Calculated properties

- HfMnGe2 in Pbam: r2SCAN E_f -0.46 eV atom⁻¹
- Pr2Zn2I in P-6m2, No. 187: r²SCAN+rVV10 (remark: 4f moments left out; the magnetic order is undecided) largest site-resolved magnetic moment 0.14 Bohr magnetons, saturation magnetization 0.00 T, magnitude of the spin polarisation of the Fermi-level density of states 0.00 %, FM stabilisation energy against the most favourable competing order -6 meV per magnetic atom
- Cu2ZnSiTeSe3 in P1, No. 1: r2SCAN cell volume per atom 22.4 A^3/atom
- magnesium hafnate (MgHfO3) in R3c, No. 161: G₀W₀@r²SCAN calculated direct–fundamental quasiparticle gap difference (G₀W₀, electron–hole interaction neglected) 0.02 eV